Crystal  Space group  System  Functional  Remark  Result  experimental value
NbTa4VC6  P3m1, no. 156  -  HSEsol  -  DOS within ~0.4 eV of EF 0.278 states/eV per atom  -
AlB2-type TaB2  -  -  MS-PBEl  -  DOS within ~0.4 eV of EF 0.318 states/eV per atom  -
fluorite-type NiSi2  -  Ti on the Si site, 1 in 16  SCAN  -  DOS within ~0.4 eV of EF 0.288 states/eV per atom  -
Hf3TiSe4Te4  P3m1  -  rMS-RPBEl  -  DOS within ~0.4 eV of EF 0.318 states/eV per atom  -
Ni3PdCo2Fe6  P2/m, no. 10  Cu on the Co site, 1 in 4  r2SCAN  -  DOS within ~0.4 eV of EF 0.708 states/eV per atom; spin polarization P close to the Fermi level -61.20 %; cell spin magnetic moment 43.24 μ_B; maximum local spin moment 2.909 μ_B  -
Ru6CoCuAl8  P4/mmm  neutral Ru vacancy (site 4 of 4), 32-atom cell  PBEsol  doubtful  DOS within ~0.4 eV of EF 0.565 states/eV per atom  -
Ga2AgSc2  P4/mbm, no. 127  neutral H at an interstitial site, 30-atom cell  PBEsol  -  DOS within ~0.4 eV of EF 0.580 states/eV per atom  -
Zr2Al4C5  R-3m, no. 166  Fe on the Al site (site 2 of 2), 1 in 12  HSE06  -  DOS within ~0.4 eV of EF 0.060 states/eV per atom  -
rock-salt YS  -  Te on the S site, 1 in 16  SCAN  -  DOS within ~0.4 eV of EF 0.453 states/eV per atom  -
Co2CaSi2N  I4/mmm, no. 139  B on the N site, 1 in 5  HSE06  -  DOS within ~0.4 eV of EF 0.296 states/eV per atom  -
L12 FeNi3  Pm-3m, no. 221  -  LDA  -  DOS within ~0.4 eV of EF 1.028 states/eV per atom; spin polarization P close to the Fermi level -54.96 %; maximum local spin moment 2.754 μ_B  ordered moment = 2.99 μB (Cu3Au type, for Fe, ordered state)
GaRh2Mn  Fm-3m, no. 225  -  r2SCAN  -  DOS within ~0.4 eV of EF 0.578 states/eV per atom; spin polarization P close to the Fermi level 59.24 %; maximum local spin moment 3.849 μ_B  -
AgZr4  I4/mmm, no. 139  -  PBEsol  -  DOS within ~0.4 eV of EF 0.953 states/eV per atom  -
Y3AlO  R-3m  -  AM05  -  DOS within ~0.4 eV of EF 0.581 states/eV per atom  -
L12 Al3Ti  -  Cr on the Ti site, 1 in 8  r2SCAN+rVV10  -  DOS within ~0.4 eV of EF 0.478 states/eV per atom; spin polarization P close to the Fermi level 3.30 %; cell spin magnetic moment 4.172 μ_B; maximum local spin moment 3.211 μ_B  -
Ir2Ti  C2/m, no. 12  -  r2SCAN+rVV10  -  DOS within ~0.4 eV of EF 0.561 states/eV per atom  -
ZnRu2YLa  Imm2, no. 44  neutral Y-on-Zn antisite, 30-atom cell  HISS  -  DOS within ~0.4 eV of EF 0.406 states/eV per atom  -
NiTi3  P4/mmm, no. 123  -  r2SCAN+rVV10  -  DOS within ~0.4 eV of EF 1.113 states/eV per atom  -
AlAuLa  Imm2, no. 44  -  PBEsol  -  DOS within ~0.4 eV of EF 0.664 states/eV per atom  -
Ti4C3As  P63/mmc, no. 194  B on the C site (site 1 of 2), 16.7% B  r2SCAN+rVV10  -  DOS within ~0.4 eV of EF 0.348 states/eV per atom  -
NiWTi2  Fm-3m, no. 225  Mo on the Ti site, 1 in 16  r2SCAN+SOC  -  DOS within ~0.4 eV of EF 0.659 states/eV per atom  -
NiPtCo5Fe5  Imm2, no. 44  neutral Ni-on-Co antisite (site 3 of 5), 24-atom cell  r2SCAN  -  DOS within ~0.4 eV of EF 0.571 states/eV per atom; spin polarization P close to the Fermi level -55.63 %; cell spin magnetic moment 49.51 μ_B; maximum local spin moment 3.240 μ_B  -
Pd6ScMg  P4/mmm, no. 123  -  MS1  -  DOS within ~0.4 eV of EF 0.838 states/eV per atom  -
B2 CoFe  Pm-3m  neutral Co vacancy, 32-atom cell  r2SCAN  -  DOS within ~0.4 eV of EF 0.401 states/eV per atom; spin polarization P close to the Fermi level -31.70 %; cell spin magnetic moment 74.49 μ_B; maximum local spin moment 3.073 μ_B  -